Simulation summary

We ran HSE06 on r2SCAN geometries on an In atom (bonded to 6 O; 2.83 Å from the defect) at interstitial H (charge -1; as a hydroxyl; nearest metals Zn at 2.3 Å, Zn at 2.5 Å, In at 2.6 Å, In at 2.6 Å and In at 2.8 Å) in amorphous In-Zn oxide (In:Zn = 1:2) (remark: such values missed their lab check, which had only other elements; a learned potential made the glass; it may ionize in a larger cell; metals trap two of the electrons, and in HSE06 such forms are almost never as stable as charge +1; includes a lasting rearrangement of the glass) and found that its quadrupole coupling C_Q of ¹¹⁵In is -200 MHz.
We ran r2SCAN+rVV10//rev-vdW-DF2 on atomic H adsorbed on Ir(211) precovered with 1.6 hfac per nm² (1.82 nm² cell, hfac: hexafluoroacetylacetonate) (remark: the same calculation in rev-vdW-DF2 missed its lab check on clean surfaces) and found that its formation energy (against H2(g)) is -0.87 eV.
We ran DFT (r2SCAN) on an oxygen interstitial complexed with an oxygen interstitial in zincblende Si0.5Ge0.5 (an ordered alloy, charge 0, Cs symmetry, local vibrational mode: the 7th highest of 7, in a phonon gap) (remark: its lab check passed, but had no case like this) and found that its harmonic wavenumber is 266 cm-1 and its harmonic wavenumber (¹⁸O in place of ¹⁶O at both of the defect's O) is 261 cm-1.
When the reaction Ge-H* + AlCl3 → Ge-Cl* + AlHCl2 (ligand's swap with surface hydrogen) on Ge(100)-(2×1), with one H on each dimer atom (1.28 nm² cell) is calculated with ωB97M-V//r2SCAN+rVV10 (remark: not checked against measurements), the activation barrier (from the adsorbed state) is 0.96 eV, the transition-state energy (relative to the separated reactants) is 0.05 eV, the reverse barrier (from the adsorbed products) is 0.48 eV and the overall barrier (largest rise from any state to a later one, desorption included) is 1.63 eV.
We ran ωB97M-V/SMD//B3LYP-D4 on the first intermediate in the aqueous cleavage of the Ti-O bond of TiF3-OSi(OH)3 (a cluster model of a silicate of Ti) by HCl (3 further explicit waters, etchant at 1 mol/L, its parts already together, a path on which the metal first binds the new group; at this point: with the bond whole and a new group other than water on the metal) and found that its Ti-O Wiberg bond order (bond to the leaving group) is 0.97, its intrinsic atomic orbital charge on the central Ti is 1.54 e, its intrinsic atomic orbital charge on the leaving O is -0.85 e and its Ti-Cl Wiberg bond order (new bond) is 0.45.
When the reaction HCl(g) → HCl(surface, split or whole) on α-quartz SiO2(10-10) with 7.6 vicinal silanols per nm², after adsorbing 4.6 HCl per nm² (in-plane supercell area: 1.31 nm2) is calculated with RPA@PBEsol//r2SCAN+rVV10 (remark: not checked against measurements), the mean reaction energy (from zero up to this coverage) is -0.28 eV.
We ran DFT (r2SCAN) on the 13 non-hydroxyl O atoms (those within 4 Å of the defect) at interstitial H (charge +1; as a hydroxyl; nearest metals Zn at 2.2 Å, Zn at 2.3 Å, Zn at 2.5 Å, Zn at 2.7 Å and Zn at 2.7 Å) in amorphous In-Zn oxide (In:Zn = 1:3) (remark: not checked against measurements; a learned potential made the glass; without the cell's charged background, about 0.2 eV higher per unit of positive charge) and found that its mean initial-state O 1s binding-energy shift (relative to the same atoms without the defect) is 0.06 eV.
When a magnesium interstitial in rhombohedral Bi2Te3 (R-3m, #166) is calculated with DD-RSH-CAM + a hydrogenic model with r2SCAN's band mass (remark: a lower state may be missing; spin-orbit coupling matters here, and is left out; this method missed its lab check), the transition level above valence band (+2/+1) is 0.70 eV, the transition level below conduction band (+2/+1) is 0.00 eV, the transition level above valence band (+1/0) is 0.70 eV and the transition level below conduction band (+1/0) is 0.00 eV.
We ran PBEsol + non-self-consistent spin-orbit coupling on rescaled r2SCAN geometries on a freestanding 3.06 nm thick membrane with (100) surface orientation, made of RuSi (Pm-3m, #221) (21 atomic layers thick, Si-terminated top and bottom, current in the [010] direction at 300 K) (remark: not checked against measurements) and found that its ballistic conductance per width is 18.8 G₀/nm, its ballistic conductance per cross-sectional area is 0.477 ×10¹⁵ S/m², its ratio to the bulk's ballistic conductance per area is 1.09 and its ratio to the bulk's conductivity (at the same constant relaxation time) is 0.669.
We ran harmonic transition-state theory on rev-vdW-DF2 on O2(ads) → 2 O(ads) on Ru(0001) covered with 5.9 CO nm⁻² (periodic surface cell of 1.02 square nanometres) (remark: this method missed its lab check on clean surfaces' barriers; no saddle, as the path falls straight to the products) and found that its log10 of the backward rate constant in s⁻¹ (300 °C, per site at unit coverages) is -18.5.
When an ordered monolayer of the silanetriol C11H24O3Si (O-H* + R-Si(OH)3 → O-Si(OH)2R* + H2O, R = undec-10-enyl) on OH-covered (0001) face of α-Al2O3 bearing 15.3 bridging OH groups per square nanometre (areal density 3.41 nm⁻², 2-molecule supercell) is calculated with r2SCAN+rVV10 on rev-vdW-DF2 geometries (remark: not checked against measurements; the silanes aren't cross-linked), the reaction energy per molecule (from the uncoated surface and the gas, negative if favourable) is -1.17 eV.
When the bond-breaking step HCOOH* → HCOO* + H* on chlorine-precovered molybdenum (321), 7.2 Cl nm⁻² (periodic surface cell of 1.11 square nanometres) is calculated with optB88-vdW//rev-vdW-DF2 (remark: the same calculation in rev-vdW-DF2 missed its lab check on clean surfaces' barriers; any barrier to entering the layer is left out), the energy of the transition state relative to the gas-phase reactant is -0.71 eV.
We ran HSE06 on r2SCAN geometries on an In atom (with a share of the trapped electrons; neighbours O at 2.17, 2.27, 2.27 and 2.40 Å; H at 1.91 Å; nearest metal Ga at 2.82 Å; 1.77 Å from the defect) at an O vacancy holding one H (charge -1; as H on metal; the missing O was bonded to 1 In, 1 Ga and 1 Zn; nearest metals In at 1.8 Å, Zn at 2.1 Å, Ga at 2.3 Å, In at 3.2 Å and In at 3.3 Å) in In-Ga-Zn oxide (amorphous, 2:3:1 metal atomic ratio) (remark: such values missed their lab check, which had only other elements; a learned potential made the glass; it may ionize in a larger cell; metals trap two of the electrons, and in HSE06 such forms are almost never as stable as charge +1; includes a lasting rearrangement of the glass) and found that its quadrupole coupling C_Q of ¹¹⁵In is 294 MHz and its field-gradient asymmetry η is 0.34.
We ran DFT (r2SCAN) on a (V_O + 2H) defect near the interface of SiO2 on the polar surfaces of GaN (depth 1.4 Å in a-SiO2 from interface 2 with the N face (000-1) of GaN) (remark: one site in one model; the passivant doesn't stay bonded at the defect; a nearby site is lower; a lower state of another sort isn't counted; includes a wider rearrangement of the stack; the same calculation in HSE06 missed its lab check) and found that its transition level above valence band of GaN (+4/+2) is 0.51 eV.
When the reaction Ti(NMe2)* + 3 F* → Ti vacancy + TiF3(NMe2)(g) at a top Ti atom (originally bonded to 4 O and 2 F) on fluorinated anatase TiO2(101), with 10.3 F per nm² (in-plane supercell area: 1.16 nm2) is calculated with RPBE//r2SCAN+rVV10 (remark: not checked against measurements), the desorption energy of the etch product is 1.26 eV.
We ran HSE06 ΔSCF on r2SCAN+rVV10 geometries on a Ta atom (bonded to 5 Cl, and to O of the surface) of intact adsorbed TaCl5 on bare m-ZrO2(-111) surface (adsorbate coverage of 0.75 per nm²) (remark: its lab check passed, but had no case like this; its calibration, in a metal, may not carry over; less sure for a transition metal in a compound) and found that its core-level Ta 4f7/2 binding energy (from the vacuum level of the adsorbate-free surface, calibrated to one measured line) is 32.03 eV.